Q: What does r2SCAN give for Al₂NiMn (R3̄m)?
A: The density is 5.45 g/cm³, the energy above competing phases is 50 meV/atom, the cohesive energy is 4.22 eV/atom and the states at Fermi level is 0.46 per eV per atom.

Task: estimate the r2SCAN result for Ti₃Si₄Se (I4̄m2).
Answer: density 4.59 g/cm³, energy above competing phases 11 meV/atom, cohesive energy 5.15 eV/atom and states at Fermi level 0.29 per eV per atom

Task: estimate the r2SCAN+rVV10 result for RbCs₆SiAs₇S₁₅ (P1).
Answer: density 3.44 g/cm³, energy above competing phases 56 meV/atom and cohesive energy 3.38 eV/atom

Task: estimate the r2SCAN result for Al₃OsHf₂ (P6₃/mmc).
Answer: density 10.43 g/cm³, energy above competing phases -49 meV/atom, cohesive energy 5.91 eV/atom and states at Fermi level 0.58 per eV per atom

As measured, SiTe2 (CdI2 type, P-3m1) has a density of 4.39 g/cm³ (pycnometry).
Task: estimate the r2SCAN+rVV10 result for SiTe₂ (I2₁3).
Answer: density 3.77 g/cm³, energy above competing phases 56 meV/atom and cohesive energy 3.30 eV/atom

Q: What does r2SCAN give for BeCd₄S₅ (I4̄)?
A: The density is 4.54 g/cm³, the energy above competing phases is 25 meV/atom and the cohesive energy is 3.15 eV/atom.

Task: estimate the r2SCAN0 result for LiSr₁₅O₃₂ (Cm).
Answer: density 4.63 g/cm³ and energy above competing phases 27 meV/atom

Q: What does r2SCAN give for Al₂TaMg (P4/mmm)?
A: The density is 6.13 g/cm³, the energy above competing phases is 157 meV/atom, the cohesive energy is 4.32 eV/atom and the states at Fermi level is 0.43 per eV per atom.